| Compound | Symmetry | Theory | Remark | E_f [eV per atom] |
|---|---|---|---|---|
| Pd3CuNi2In6 | R-3, No. 148 | DFT (PBEsol) | - | -0.22 |
| Mg3RhAl3Si2 | P-62m | DFT-LDA | - | -0.36 |
| Ru5IrNi3 | P31m | r2SCAN meta-GGA | - | 0.14 |
| Pb2MgSnSe4 | P2/m, No. 10 | HSE06 hybrid DFT | - | -0.71 |
| LaPd4Pt | Cmmm | optB88-vdW | doubtful: it includes the strain energy of another functional's geometry | -0.65 |
| LiCuH | P4/mmm, No. 123 | BEEF-vdW | - | 0.11 |
| RuCuAl2 | Cmme, No. 67 | PET-OMat-S (machine-learned potential) | - | -0.50 |
| TaNb2Si3C6 | P3m1, No. 156 | DFT (PBEsol) | - | 0.05 |
| Zr2Te4SeS | Pm, No. 6 | SCAN+rVV10 | - | -0.95 |
| Cs2HfCl2I4 | C2/m, No. 12 | DFT-LDA | - | -1.98 |
| V4MoAl | P4/mmm, No. 123 | PET-MAD-S 1.6 (machine-learned potential) | - | -0.13 |
| BaGa2Sn3 | P6/mmm, No. 191 | HSE06 hybrid DFT | doubtful: it includes the strain energy of another functional's geometry | -0.20 |
| MgHg2S3 | Cc, No. 9 | DFT-LDA | doubtful: it includes the strain energy of another functional's geometry | -0.82 |
| LiBa2CuSb2 | P-6m2 | PET-MAD-S 1.6+D3(BJ) (machine-learned potential) | - | -0.98 |
| CaAuAs | I41md | r2SCAN meta-GGA | doubtful: it includes the strain energy of another functional's geometry | -0.90 |
| MnPdNi10 | C2/m, No. 12 | r2SCAN+rVV10 | - | -0.05 |
| SrRuIrO6 | P312, No. 149 | r2SCAN meta-GGA | doubtful | -1.53 |
| Cu2B2S3Se | C2, No. 5 | DFT (PBEsol) | - | -0.35 |
| BaSrMgP2 | Cmc2_1, No. 36 | r2SCAN meta-GGA | - | -1.24 |
| Pt5Mg | P4/mmm | OFR2 | - | -0.28 |
| CaPtMnSi2 | I-4m2 | PET-OMat-S (machine-learned potential) | - | -0.71 |
| RbMgAsBr5Cl | P1 | DFT-LDA | - | -1.42 |
| Mg4Ag3In | P4/mmm, No. 123 | DFT (PBEsol) | - | -0.21 |
| VGe | P2_13, No. 198 | PET-MAD-S 1.6 (machine-learned potential) | - | -0.27 |